DFT results

reaction Mo(acac)3(g) + 9 HCOOH(g) → Mo(s) + 24 CO(g) + 39/2 H2(g), acac: acetylacetonate by ωB97M-V with measured sublimation enthalpies (remark: this method missed its lab check) → reaction enthalpy at 298 K 21.42 eV
the reaction Ru(C2H5)Cp(CO)2(g) + (CH3)3CNH2(g) → Ru(s) + 5 C2H4(g) + HCN(g) + 2 CO(g) by ωB97M(2) with measured sublimation enthalpies (remark: the same calculation in ωB97M-V missed its lab check) → reaction enthalpy at 298 K 5.90 eV